Compound, Symmetry, Method, Remark, E_form [eV per atom]
Nb2Ag, I4/mmm, vdW-DF3-opt1, -, 0.11
In5GaAs2Sb4, "Cm, #8", DFT-PBEsol, -, -0.10
Ba2IrRhNb2F2, P-4m2, DFT-PBEsol, -, -1.09
Zr3Bi2Sb, Cmcm, DFT-HSE06, doubtful: it includes the strain energy of another functional's geometry, -0.65
Ba2Ti2O5, "Pmmm, #47", mBEEF, doubtful: it includes the strain energy of another functional's geometry, -3.13
CaRhCoSnSi, "Imm2, #44", SevenNet-0 (machine-learned potential), -, -0.62
C20H14MnO10, P-1, r²SCAN+rVV10, -, -0.54
TiNbV2N4, "P4/mmm, #123", PET-OMat-S (machine-learned potential), -, -1.16
CrNi6Sb, "P4/mmm, #123", r²SCAN-L, doubtful: it includes the strain energy of another functional's geometry, -0.03
Fe2Au6Ag, "C2/m, #12", DFT-PBEsol, -, 0.12
LaPt4Al2, "I4/mmm, #139", MACE-MPA-0 (machine-learned potential), -, -0.94
TiNiAl6, "C2, #5", MACE-MPA-0 (machine-learned potential), -, -0.30
Ti2WS2Se4, "P3m1, #156", r²SCAN+D3(BJ), -, -1.04
UAu2, "Cmcm, #63", rVV10, doubtful: it includes the strain energy of another functional's geometry, -0.14
Pt2GaS3, "Cm, #8", DFT-PBEsol, -, -0.38
Cd2Zn6SeSTe6, "Cm, #8", SevenNet-l3i5 (machine-learned potential), -, -0.53